* TeBr4 (space group C2/c, monoclinic), neutral Br vacancy (2-fold site), 30-atom host supercell: HSE06+D3(BJ) theoretical occupied-unoccupied gap 1.340 eV, total magnetic moment per cell 1 μB, largest on-site spin moment 0.328 μB
* BaPdRhGe2 (space group I-4m2), Au substituting for Pd, 1 in 5: rev-vdW-DF2 density of states N(E) averaged over approximately EF ± 0.4 eV 0.656 states/eV per atom
* Ca2Zn3 (space group P4/mbm): SevenNet-0 (machine-learned potential) (remark: doubtful: it relaxed to a cell whose proportions differ from the given one's by over 8%) formation energy per atom -0.22 eV/atom
* LaYAu2Ge2 (space group Imm2, orthorhombic): HSE06 (remark: doubtful: it includes the strain energy of another functional's geometry) formation energy per atom -0.92 eV/atom
* NbAsO5 (space group P4/n, tetragonal), Ta incorporated on the Nb sublattice, 1-in-8 replacement: r2SCAN lattice parameter a 6.575 Å, lattice parameter c 4.067 Å, mean distance between the dopant and its 5 nearest neighbours 1.948 Å, per-atom volume change ΔV/V0 -0.195 %
* Mg2Cr2O7 (space group C2/m, monoclinic), (110) surface, film thickness 9.9 Å: r2SCAN total magnetic moment per atom 0.18 Bohr magnetons per atom
* ZrAu (space group P4/mmm, tetragonal), (110) surface, film thickness 10.7 Å: LDA+SOC density of states N(E) averaged over approximately EF ± 0.2 eV 1.243 states/eV per atom
* YRu6P4 (space group P-6m2, hexagonal): LAK density of states N(E) averaged over approximately EF ± 0.4 eV 0.415 states/eV per atom
* TaTi2SnSe8 (space group P3m1, trigonal), neutral Se vacancy (site 5 of 8), 36-atom host supercell: MS-B86bl density of states N(E) averaged over approximately EF ± 0.4 eV 0.309 states/eV per atom
* Sr2Ag6In (space group P-3m1, trigonal), (10-10) surface, film thickness 15.9 Å: r2SCAN work function Φ 2.78 eV
* Ti5Ru4Rh (space group P4/mmm): HSE12 theoretical bandgap 0.00 eV
* AgInSe2O8 (space group C2/m): PBEsol+D3 (remark: doubtful) hole eff. mass (directional harmonic avg.) 2.733 m0
* Sc5Pd2As (space group Fmmm, orthorhombic), neutral antisite Pd on the Sc sublattice (11-fold site), 32-atom cell, chemical potentials of the pure elements: PBEsol defect formation energy 0.15 eV
* Mo2GaC MAX phase (space group P63/mmc), Pt substituting for Mo, 1 in 16: TM (remark: doubtful: it includes the strain energy of another functional's geometry) substitutional energy 1.03 eV
* SrCa2YSe4 (space group P2/m, monoclinic), neutral antisite Ca on the Se sublattice (next to 3 Ca, 2 Sr and 1 Y), 32-atom cell, chemical potentials of the pure elements: MS0 (remark: doubtful: it includes the strain energy of another functional's geometry) defect formation energy 8.21 eV
* Sc2Se3 (space group Fddd, orthorhombic), (010) surface, film thickness 10.7 Å: r2SCAN conduction band minimum below the vacuum level 4.39 eV
* Fe5Al6 (space group C2/m, monoclinic), Mn incorporated on the Fe sublattice (8-fold site), 1-in-15 replacement: PET-OMat-S (machine-learned potential) substitutional energy 0.33 eV
* Ni5GeS2 (space group I4/mmm, tetragonal), 2D sheet, thickness 1 layer: r²SCAN+rVV10 average distance from each atom to its closest neighbor 2.265 Å, height difference Δz between the highest and lowest atoms 6.135 Å, lattice parameter a 3.527 Å
* IrRh3 (space group Pm-3m): r²SCAN+rVV10 density of states N(E) averaged over approximately EF ± 0.4 eV 1.212 states/eV per atom
* Pt (space group Fm-3m, cubic), Pb at a substitutional site, 1-in-27 replacement: HSE06 (remark: doubtful: it includes the strain energy of another functional's geometry) substitutional energy -0.52 eV
* Ca4BiTe2I (space group I4/mmm, tetragonal): r²SCAN+rVV10 average volume per atom 32.9 Å³/atom
* KNa2YI6 (space group R3, rhombohedral), neutral H interstitial, 30-atom cell, chemical potentials of the pure elements: PBEsol defect formation energy 1.81 eV
* HfSn2S3Se3 (space group P3m1, trigonal), Sb incorporated on the S sublattice (site 2 of 3), 1-in-12 replacement: rev-vdW-DF2 (remark: doubtful) total magnetic moment per cell 0.334 μB, largest on-site spin moment 0.061 μB
* Cs4PtO4 (space group C2/m, monoclinic), (010) surface, film thickness 9.9 Å: LDA density of states N(E) averaged over approximately EF ± 0.2 eV 1.242 states/eV per atom